Computed values

Within a collision-limit estimate on CCSD(T)//PBE0-D3(BJ), the gas-phase reaction HfCl3(NiPr2) → HfCl3 + NiPr2 (remark: not checked against measurements) is found to have a log10(k∞,max/s⁻¹) at 200 °C of -26.1, a log10(k∞,max/s⁻¹) at 300 °C of -18.0 and a log10(k∞,max/s⁻¹) at 400 °C of -12.4. Within a collision-limit estimate on PBE0-D3(BJ), the gas-phase reaction AlF → Al + F (remark: not checked against measurements) is found to have a log10(k∞,max/s⁻¹) at 200 °C of -56.1, a log10(k∞,max/s⁻¹) at 300 °C of -43.5 and a log10(k∞,max/s⁻¹) at 400 °C of -34.7. Within a collision-limit estimate on ωB97M(2)//PBE0-D3(BJ), the gas-phase reaction AlF2 → AlF + F (remark: not checked against measurements) is found to have a log10(k∞,max/s⁻¹) at 200 °C of -31.7, a log10(k∞,max/s⁻¹) at 300 °C of -23.4 and a log10(k∞,max/s⁻¹) at 400 °C of -17.6. the gas-phase reaction SiCl3(OPh) → SiCl3 + OPh was studied in a collision-limit estimate on CCSD(T)//PBE0-D3(BJ) (remark: not checked against measurements), where its log10(k∞,max/s⁻¹) at 200 °C equals -26.1, its log10(k∞,max/s⁻¹) at 300 °C equals -18.0 and its log10(k∞,max/s⁻¹) at 400 °C equals -12.4. Within a collision-limit estimate on ωB97M(2)//PBE0-D3(BJ), the gas-phase reaction ZnCl(NHEt) → ZnCl + NHEt (remark: not checked against measurements) is found to have a log10(k∞,max/s⁻¹) at 200 °C of -17.1, a log10(k∞,max/s⁻¹) at 300 °C of -10.9 and a log10(k∞,max/s⁻¹) at 400 °C of -6.6. Within a collision-limit estimate on ωB97M-V//PBE0-D3(BJ), the gas-phase reaction [In(SiH3)3]2 → 2 In(SiH3)3 (remark: not checked against measurements; at the collision or kT/h limit) is found to have a log10(k∞,max/s⁻¹) at 400 °C of 13.1. Within a collision-limit estimate on PBE0-D3(BJ), the gas-phase reaction TeH(SiMe3) → TeH + SiMe3 (remark: not checked against measurements; spin-orbit coupling is treated only roughly) is found to have a log10(k∞,max/s⁻¹) at 200 °C of -13.7, a log10(k∞,max/s⁻¹) at 300 °C of -8.4 and a log10(k∞,max/s⁻¹) at 400 °C of -4.6. the gas-phase reaction GeCl3(OH) → GeCl3 + OH was studied in a collision-limit estimate on PBE0-D3(BJ) (remark: not checked against measurements), where its log10(k∞,max/s⁻¹) at 200 °C equals -25.2, its log10(k∞,max/s⁻¹) at 300 °C equals -17.8 and its log10(k∞,max/s⁻¹) at 400 °C equals -12.5. Within a collision-limit estimate on r2SCAN-D4//PBE0-D3(BJ), the gas-phase reaction Rh(iPr-amd)(cod) → Rh(iPr-amd) + cod (cod: 1,5-cyclooctadiene, iPr-amd: N,N'-diisopropylacetamidinato) (remark: not checked against measurements; the functionals disagree widely; a ground state's spin is unsure) is found to have a log10(k∞,max/s⁻¹) at 200 °C of -21.4, a log10(k∞,max/s⁻¹) at 300 °C of -14.0 and a log10(k∞,max/s⁻¹) at 400 °C of -8.8. Within a collision-limit estimate on PBE0-D3(BJ), the gas-phase reaction Ru(C5Me5)2 → Ru(C5Me5) + C5Me5 (remark: not checked against measurements) is found to have a log10(k∞,max/s⁻¹) at 200 °C of -39.5, a log10(k∞,max/s⁻¹) at 300 °C of -28.4 and a log10(k∞,max/s⁻¹) at 400 °C of -20.7. Within a collision-limit estimate on ωB97M-V//PBE0-D3(BJ), the gas-phase reaction Zr(NMe2)3(O2CH) → Zr(NMe2)3 + O2CH (remark: not checked against measurements; the functionals disagree widely) is found to have a log10(k∞,max/s⁻¹) at 200 °C of -42.5, a log10(k∞,max/s⁻¹) at 300 °C of -31.8 and a log10(k∞,max/s⁻¹) at 400 °C of -24.2. Within a collision-limit estimate on ωB97M(2)//PBE0-D3(BJ), the gas-phase reaction La(SiH3)3 → La(SiH3)2 + SiH3 (remark: not checked against measurements) is found to have a log10(k∞,max/s⁻¹) at 200 °C of -7.6, a log10(k∞,max/s⁻¹) at 300 °C of -3.3 and a log10(k∞,max/s⁻¹) at 400 °C of -0.3. the gas-phase reaction Ge(hmds)2 → Ge(hmds) + hmds (hmds: bis(trimethylsilyl)amido) was studied in a collision-limit estimate on ωB97M-V//PBE0-D3(BJ) (remark: not checked against measurements), where its log10(k∞,max/s⁻¹) at 200 °C equals -15.9, its log10(k∞,max/s⁻¹) at 300 °C equals -9.2 and its log10(k∞,max/s⁻¹) at 400 °C equals -4.5. the gas-phase reaction Y(hmds)3 → Y(hmds)2 + hmds (hmds: bis(trimethylsilyl)amido) was studied in a collision-limit estimate on PBE0-D3(BJ) (remark: not checked against measurements; the functionals disagree widely), where its log10(k∞,max/s⁻¹) at 200 °C equals -31.4, its log10(k∞,max/s⁻¹) at 300 °C equals -21.9 and its log10(k∞,max/s⁻¹) at 400 °C equals -15.3. the gas-phase reaction Ir(hfac)(chd) → Ir(chd) + hfac (chd: 1,3-cyclohexadiene, hfac: hexafluoroacetylacetonato) was studied in a collision-limit estimate on PBE0-D3(BJ) (remark: not checked against measurements), where its log10(k∞,max/s⁻¹) at 200 °C equals -36.5, its log10(k∞,max/s⁻¹) at 300 °C equals -26.3 and its log10(k∞,max/s⁻¹) at 400 °C equals -19.1. Within a collision-limit estimate on PBE0-D3(BJ), the gas-phase reaction HfMeCl3 → HfCl3 + Me (remark: not checked against measurements) is found to have a log10(k∞,max/s⁻¹) at 200 °C of -17.3, a log10(k∞,max/s⁻¹) at 300 °C of -11.2 and a log10(k∞,max/s⁻¹) at 400 °C of -7.0.